[r²SCAN-L] rhombohedral ordered GaP0.25As0.5Sb0.25 in R3m (remark: doubtful: it includes the strain energy of another functional's geometry): formation energy = -0.34 eV/atom
[DFT-HSE06] tetragonal CsFI in I4/mmm: formation energy = -1.87 eV/atom